Calculated properties

With optB88-vdW//r²SCAN+rVV10, we obtain for an inhibitor layer of pivalic acid (bound by tBuCOOH + OH* → C5H9O2* + H2O) on a-SiO2 with a surface OH coverage of 4.1 per nm² (surface cell area 1.45 nm²) (remark: r2SCAN+rVV10 missed its lab check on layers' densities and losses; one patch of a glass that a learned potential made; the slab has a lower form) a mean reaction energy of the molecules added between 0 and 0.7 per nm² of -0.41 eV, a mean reaction energy of the molecules added between 0.7 and 1.4 per nm² of -0.33 eV, a mean reaction energy of the molecules added between 1.4 and 2.1 per nm² of -0.01 eV, a mean reaction energy of the molecules added between 2.1 and 2.8 per nm² of 0.02 eV and a mean reaction energy of the molecules added between 2.8 and 3.4 per nm² of 1.05 eV.
Calculations on an ordered monolayer of the phosphonic acid C12H24F3O3P (R-PO(OH)2 → RPO3H* + H*, R = 12,12,12-trifluorododecyl, H* on a surface anion) on bare α-Al2O3(0001) with r²SCAN+rVV10 on rev-vdW-DF2 geometries (remark: not checked against measurements; a small difference, which magnifies errors; at one density or more, includes a rearrangement of the surface; at one density or more, protons moved, so the layer isn't quite the equation's product) yield an incremental reaction energy per added molecule (3.41 → 3.83 nm⁻², negative if exothermic) of -3.4 eV.
With rev-vdW-DF2//r²SCAN+rVV10, we obtain for an inhibitor layer of 3-hexyne (bound by hexyne → C6H9* + ½ H2) on bare W(110) slab (surface cell area 1.48 nm²) (remark: r2SCAN+rVV10 missed its lab check on layers' densities and losses) a mean reaction energy of the molecules added between 0 and 0.7 per nm² of -3.72 eV, a mean reaction energy of the molecules added between 0.7 and 1.3 per nm² of -3.82 eV, a mean reaction energy of the molecules added between 1.3 and 2 per nm² of -3.64 eV, a mean reaction energy of the molecules added between 2 and 2.7 per nm² of -3.67 eV, a mean reaction energy of the molecules added between 2.7 and 3.4 per nm² of -2.32 eV and a mean reaction energy of the molecules added between 3.4 and 4 per nm² of -0.08 eV.
With r²SCAN+rVV10, we obtain for an inhibitor layer of 1,2,4-triazole (bound by triazole + OH* → C2H2N3* + H2O) on amorphous HfO2 with 6.7 OH per nm² (1.19 nm² cell) (remark: this method missed its lab check on layers' densities and losses; one patch of a glass that a learned potential made) a mean reaction energy of the molecules added between 0 and 0.8 per nm² of -0.46 eV, a mean reaction energy of the molecules added between 0.8 and 1.7 per nm² of -0.61 eV, a mean reaction energy of the molecules added between 1.7 and 2.5 per nm² of -0.12 eV, a mean reaction energy of the molecules added between 2.5 and 3.3 per nm² of -0.45 eV, a mean reaction energy of the molecules added between 3.3 and 4.2 per nm² of -0.12 eV and a mean reaction energy of the molecules added between 4.2 and 5 per nm² of 0.76 eV.
Calculations on an ordered monolayer of the phosphonic acid C12H11O3P (R-PO(OH)2 → RPO3H* + ½ H2, R = biphenyl-4-yl) on unmodified copper (111) with r²SCAN+rVV10 on rev-vdW-DF2 geometries (remark: not checked against measurements; a small difference, which magnifies errors) yield an incremental reaction energy per added molecule (3.64 → 4.55 nm⁻², negative if exothermic) of -2.0 eV and an incremental reaction energy per added molecule (4.55 → 5.21 nm⁻², negative if exothermic) of 2.6 eV.
Calculations on an inhibitor layer of butanal (bound by butanal + H* → C4H9O*) on β-Si3N4(0001) with 6.0 OH and 6.0 NH per nm² (1.50 nm² cell) with HSE06-D3(BJ)//r²SCAN+rVV10 (remark: r2SCAN+rVV10 missed its lab check on layers' densities and losses; the slab has a lower form; this layer may not form) yield a mean reaction energy of the molecules added between 0 and 0.7 per nm² of -0.92 eV, a mean reaction energy of the molecules added between 0.7 and 1.3 per nm² of -0.93 eV, a mean reaction energy of the molecules added between 1.3 and 2 per nm² of -0.95 eV, a mean reaction energy of the molecules added between 2 and 2.7 per nm² of -0.69 eV, a mean reaction energy of the molecules added between 2.7 and 3.3 per nm² of -0.61 eV and a mean reaction energy of the molecules added between 3.3 and 4 per nm² of -0.51 eV.
With rev-vdW-DF2//r²SCAN+rVV10, we obtain for an inhibitor layer of 1-hexyne (bound by BuCCH → C6H9* + ½ H2) on bare TiN(100) (1.78 nm² cell) (remark: r2SCAN+rVV10 missed its lab check on layers' densities and losses; its electronic state is in doubt) a mean reaction energy of the molecules added between 3.9 and 4.5 per nm² of 0.00 eV and a mean reaction energy of the molecules added between 4.5 and 5 per nm² of -0.40 eV.
Calculations on an inhibitor layer of (3-aminopropyl)triethoxysilane (bound by APTES → SiC9H22NO3* + ½ H2) on bare Ru(0001) slab (surface cell area 1.57 nm²) with optB88-vdW//r²SCAN+rVV10 (remark: r2SCAN+rVV10 missed its lab check on layers' densities and losses) yield a mean reaction energy of the molecules added between 0 and 0.6 per nm² of -2.49 eV, a mean reaction energy of the molecules added between 0.6 and 1.3 per nm² of -1.94 eV and a mean reaction energy of the molecules added between 1.3 and 1.9 per nm² of 0.17 eV.
Calculations on an ordered monolayer of the thiol C8H18S (R-SH → RS* + H*, R = octyl, H* on a surface anion) on clean (101) facet of anatase-phase TiO2 with optB88-vdW on rev-vdW-DF2 geometries (remark: not checked against measurements; a small difference, which magnifies errors; at one density or more, protons moved, so the layer isn't quite the equation's product) yield an incremental reaction energy per added molecule (2.58 → 3.45 nm⁻², negative if exothermic) of -1.6 eV and an incremental reaction energy per added molecule (3.45 → 5.17 nm⁻², negative if exothermic) of -1.7 eV.
Calculations on an ordered monolayer of the carboxylic acid C9H18O2 (R-COOH → RCOO* + H*, R = octyl, H* on a surface anion) on pristine (111) face of Cu2O with rev-vdW-DF2 (remark: not checked against measurements; a non-stoichiometric surface may be more stable; a small difference, which magnifies errors; at one density or more, not every molecule is bonded to the surface; at one density or more, protons moved, so the layer isn't quite the equation's product; at one density or more, includes a rearrangement of the surface) yield an incremental reaction energy per added molecule (3.23 → 4.84 nm⁻², negative if exothermic) of -1.4 eV.
With rev-vdW-DF2, we obtain for an ordered monolayer of the phosphonic acid C8H19O3P (R-PO(OH)2 → RPO3H* + ½ H2, R = octyl) on unmodified iridium (111) (remark: not checked against measurements; a thicker slab probably binds a little more strongly; a small difference, which magnifies errors) an incremental reaction energy per added molecule (3.93 → 4.49 nm⁻², negative if exothermic) of -1.4 eV and an incremental reaction energy per added molecule (4.49 → 5.24 nm⁻², negative if exothermic) of -1.6 eV.
Calculations on an ordered monolayer of the alcohol C8H18O (R-OH → RO* + H*, R = octyl, H* on a surface anion) on bare monoclinic WO3(001) with optB88-vdW on rev-vdW-DF2 geometries (remark: not checked against measurements; a small difference, which magnifies errors; at one density or more, protons moved, so the layer isn't quite the equation's product) yield an incremental reaction energy per added molecule (1.84 → 3.69 nm⁻², negative if exothermic) of -2.2 eV.
With RPBE//r²SCAN+rVV10, we obtain for an inhibitor layer of 1-octanethiol (bound by OctSH → C8H17S* + ½ H2) on bare Mo(110) slab (surface cell area 1.54 nm²) (remark: r2SCAN+rVV10 missed its lab check on layers' densities and losses) a mean reaction energy of the molecules added between 0 and 0.7 per nm² of -1.33 eV, a mean reaction energy of the molecules added between 0.7 and 1.3 per nm² of -1.32 eV, a mean reaction energy of the molecules added between 1.3 and 2 per nm² of -1.08 eV, a mean reaction energy of the molecules added between 2 and 2.6 per nm² of -1.45 eV, a mean reaction energy of the molecules added between 2.6 and 3.3 per nm² of -1.18 eV and a mean reaction energy of the molecules added between 3.3 and 3.9 per nm² of -1.11 eV.
Calculations on an inhibitor layer of pyridine (bound by pyridine → C5H4N* + H*) on amorphous MoO3 with 4.1 OH/nm² (model of the native oxide on Mo) (surface cell area 1.46 nm²) with optB88-vdW//r²SCAN+rVV10 (remark: r2SCAN+rVV10 missed its lab check on layers' densities and losses; its electronic state is in doubt; one patch of a glass that a learned potential made; sensitive to the site; some protons have moved; this layer may not form) yield a mean reaction energy of the molecules added between 0 and 0.7 per nm² of -1.77 eV and a mean reaction energy of the molecules added between 0.7 and 1.4 per nm² of -1.10 eV.
With BEEF-vdW on rev-vdW-DF2 geometries, we obtain for an ordered monolayer of the thiol C12H26S (R-SH → RS* + ½ H2, R = dodecyl) on unmodified platinum (111) (remark: not checked against measurements; a small difference, which magnifies errors) an incremental reaction energy per added molecule (3.75 → 4.28 nm⁻², negative if exothermic) of -1.4 eV and an incremental reaction energy per added molecule (4.28 → 5.00 nm⁻², negative if exothermic) of -0.1 eV.
Calculations on an inhibitor layer of (dimethylamino)trimethylsilane (bound by SiMe3(NMe2) + H* → SiC3H9* + C2H7N) on hydroxyl-covered hexagonal La2O3(0001) (OH coverage 10.0 nm⁻²) (surface cell area 1.20 nm²) with ωB97M-V//r²SCAN+rVV10 (remark: r2SCAN+rVV10 missed its lab check on layers' densities and losses; the slab has a lower form; this layer may not form) yield a mean reaction energy of the molecules added between 0 and 0.8 per nm² of -1.15 eV, a mean reaction energy of the molecules added between 0.8 and 1.7 per nm² of -1.21 eV, a mean reaction energy of the molecules added between 1.7 and 2.5 per nm² of -1.28 eV and a mean reaction energy of the molecules added between 2.5 and 3.3 per nm² of 0.07 eV.